## initially pristine α-Al2O3(1-102) with HF adsorbed at 12.3 nm⁻², removal of one surface atom as AlF3(g), 1.22 nm² cell
HSE06//r²SCAN+rVV10 results
remark: not checked against measurements; a rebuilt layer, which a real surface needn't reach; an upper bound
removal energy (at the easiest site found, with any ligands taken from the surface): 2.16 eV

## GaN(10-10), bare before modification, with each of 3.0 N per nm² replaced by 3 Br, removal of one surface atom as GaBr3(g), 0.99 nm² cell
rev-vdW-DF2//r²SCAN+rVV10 results
remark: not checked against measurements; a rebuilt layer, which a real surface needn't reach; an upper bound
removal energy (at the easiest site found, with any ligands taken from the surface): 2.45 eV

## initially bare Si0.5Ge0.5(100), with buckled dimers (p(2×2)), after adsorbing 13.1 H per nm², removal of one surface atom as SiH4(g), 1.23 nm² cell
HSE06//r²SCAN+rVV10 results
remark: not checked against measurements; a rebuilt layer, which a real surface needn't reach; an upper bound; one random arrangement of the alloy
removal energy (at the easiest site found, with any ligands taken from the surface): 0.05 eV

## adatom–rest-atom Si(111)(2×2) dosed from the pristine state to 3.9 adsorbed HF per nm², removal of one surface atom as SiF2(g), 1.53 nm² cell
RPBE//r²SCAN+rVV10 results
remark: not checked against measurements; a rebuilt layer, which a real surface needn't reach; an upper bound
removal energy (at the easiest site found, with any ligands taken from the surface): 1.81 eV

## cubic TaN(100) from a bare start, with 1.3 N per nm² substituted, each by 2 O, removal of one surface atom as Ta(g), 0.77 nm² cell
RPBE//r²SCAN+rVV10 results
remark: not checked against measurements; a rebuilt layer, which a real surface needn't reach; an upper bound; r2SCAN+rVV10's magnetism here may be an artefact; the starting surface has a lower form
removal energy (at the easiest site found, with any ligands taken from the surface): 11.61 eV

## mixed Cl/F-terminated Ge(100)-(2×1), made from the one-Cl-per-dimer-atom surface by replacing 1.6 Cl per nm² with F, removal of one surface atom as GeF(g), 1.28 nm² cell
HSE06//r²SCAN+rVV10 results
remark: not checked against measurements; an upper bound
removal energy (at the easiest site found, with any ligands taken from the surface): 4.38 eV

## initially bare ZrN(100), after replacing 1.2 N per nm² by 3 F each, removal of one surface atom as ZrF(g), 0.84 nm² cell
rev-vdW-DF2//r²SCAN+rVV10 results
remark: not checked against measurements; an upper bound
removal energy (at the easiest site found, with any ligands taken from the surface): 8.52 eV

## initially bare 4H-SiC(11-20), after adsorbing 22.4 O per nm², removal of one surface atom as CO2(g), 1.07 nm² cell
rev-vdW-DF2//r²SCAN+rVV10 results
remark: not checked against measurements; a lower structure may exist; a rebuilt layer, which a real surface needn't reach; an upper bound
removal energy (at the easiest site found, with any ligands taken from the surface): 1.41 eV

## HCl-covered GaAs(110) (2.2 HCl/nm², initially bare), removal of one surface atom as GaCl3(g), 1.35 nm² cell
RPBE//r²SCAN+rVV10 results
remark: not checked against measurements; an upper bound
removal energy (at the easiest site found, with any ligands taken from the surface): 1.76 eV

## rearranged form of bare C54-TiSi2(001), after adsorbing 3.8 O per nm², removal of one surface atom as TiO2(g), 1.57 nm² cell
RPBE//r²SCAN+rVV10 results
remark: not checked against measurements; a rebuilt layer, which a real surface needn't reach; an upper bound
removal energy (at the easiest site found, with any ligands taken from the surface): 5.03 eV

## Rh(100) surface carrying 3.5 adsorbed hydrogen atoms per nm², with no termination before adsorption, removal of one surface atom as Rh(g), 1.15 nm² cell
r²SCAN+rVV10 results
remark: not checked against measurements; an upper bound; its electronic state is in doubt
removal energy (at the easiest site found, with any ligands taken from the surface): 6.50 eV

## Ir(100) surface carrying 20.4 adsorbed oxygen atoms per nm², with no termination before adsorption, removal of one surface atom as Ir(g), 1.18 nm² cell
RPBE//r²SCAN+rVV10 results
remark: not checked against measurements; a rebuilt layer, which a real surface needn't reach; an upper bound; r2SCAN+rVV10's magnetism here may be an artefact; this coverage is unstable against its neighbours, or a lower structure was missed
removal energy (at the easiest site found, with any ligands taken from the surface): 5.94 eV

## AlN(0001) with 75% of the surface Al atoms terminated by OH and 25% by H2O, after adsorption of 1.0 HCl/nm², removal of one surface atom as NH3(g), 1.00 nm² cell
HSE06//r²SCAN+rVV10 results
remark: not checked against measurements; a rebuilt layer, which a real surface needn't reach; an upper bound; the polar slab has an unscreened field; the starting surface has a lower form
removal energy (at the easiest site found, with any ligands taken from the surface): 0.91 eV

## anatase TiO2(101), fluorinated (5.2 terminal + 5.2 bridging F nm⁻²), with 0.9 O nm⁻² each exchanged for 2 F, removal of one surface atom as TiF4(g), 1.16 nm² cell
HSE06//r²SCAN+rVV10 results
remark: not checked against measurements; a rebuilt layer, which a real surface needn't reach; an upper bound
removal energy (at the easiest site found, with any ligands taken from the surface): 1.35 eV

## β-Si3N4(10-10) terminated with 4.5 NH2 and 4.5 NH per nm², at an adsorbed HF coverage of 6.0 per nm², removal of one surface atom as SiF4(g), 1.32 nm² cell
RPBE//r²SCAN+rVV10 results
remark: not checked against measurements; an upper bound
removal energy (at the easiest site found, with any ligands taken from the surface): 2.60 eV

## initially bare monoclinic WO3 (001) surface after exchanging 3.7 O nm⁻² for 2 F apiece, removal of one surface atom as WO2F2(g), 1.08 nm² cell
r²SCAN+rVV10 results
remark: not checked against measurements; a rebuilt layer, which a real surface needn't reach; an upper bound
removal energy (at the easiest site found, with any ligands taken from the surface): 4.35 eV

## otherwise bare NiSi(010) slab (Pnma, with b the smallest lattice parameter) carrying 0.9 O adatoms per nm², removal of one surface atom as NiO(g), 1.13 nm² cell
RPBE//r²SCAN+rVV10 results
remark: not checked against measurements; a rebuilt layer, which a real surface needn't reach; an upper bound; the starting surface has a lower form
removal energy (at the easiest site found, with any ligands taken from the surface): 6.40 eV

## diamond(100)-(2×1), with one H on each dimer atom, after adsorbing 1.0 HF per nm², removal of one surface atom as CH2(g), 1.01 nm² cell
RPBE//r²SCAN+rVV10 results
remark: not checked against measurements; a rebuilt layer, which a real surface needn't reach; an upper bound
removal energy (at the easiest site found, with any ligands taken from the surface): 5.05 eV

## initially bare In0.5Ga0.5As(110), after adsorbing 12.3 Cl per nm², removal of one surface atom as InCl3(g), 1.46 nm² cell
RPBE//r²SCAN+rVV10 results
remark: not checked against measurements; a rebuilt layer, which a real surface needn't reach; an upper bound; the alloy is an ordered stand-in
removal energy (at the easiest site found, with any ligands taken from the surface): 1.65 eV

## low-quartz SiO2(0001), initially bare with surface Si-O-Si linkages, after 7.0 O per square nanometer are each substituted with 2 Cl, removal of one surface atom as SiCl4(g), 1.44 nm² cell
r²SCAN+rVV10 results
remark: not checked against measurements; a rebuilt layer, which a real surface needn't reach; an upper bound
removal energy (at the easiest site found, with any ligands taken from the surface): 0.37 eV

## HBr-covered MgO(100) (8.5 HBr/nm², initially bare), removal of one surface atom as MgBr2(g), 1.41 nm² cell
RPBE//r²SCAN+rVV10 results
remark: not checked against measurements; a rebuilt layer, which a real surface needn't reach; an upper bound
removal energy (at the easiest site found, with any ligands taken from the surface): 2.60 eV

## InP(110) + 5.4 I/nm² (adsorbed on the bare surface), removal of one surface atom as PI3(g), 1.47 nm² cell
r²SCAN+rVV10 results
remark: not checked against measurements; a rebuilt layer, which a real surface needn't reach; an upper bound
removal energy (at the easiest site found, with any ligands taken from the surface): 4.10 eV

## Nb(110) surface carrying 1.1 adsorbed bromine atoms per nm², with no termination before adsorption, removal of one surface atom as Nb(g), 0.92 nm² cell
r²SCAN+rVV10 results
remark: not checked against measurements; an upper bound
removal energy (at the easiest site found, with any ligands taken from the surface): 8.01 eV

## Mo(100) surface carrying 10.1 adsorbed bromine atoms per nm², with no termination before adsorption, removal of one surface atom as Mo(g), 0.79 nm² cell
RPBE//r²SCAN+rVV10 results
remark: not checked against measurements; an upper bound; r2SCAN+rVV10's magnetism here may be an artefact
removal energy (at the easiest site found, with any ligands taken from the surface): 5.63 eV